First-principles data

| Crystal | Space group | Case | Theory | Minimum distance between the two beryllium atoms [Å] |
|---|---|---|---|---|
| Ru4BeSn7 | Cm, no. 8 | close pair | DFT-r2SCAN | 3.031 |
| Mg7BeC16 | Cm, no. 8 | close pair | DFT-HSE06 | 2.802 |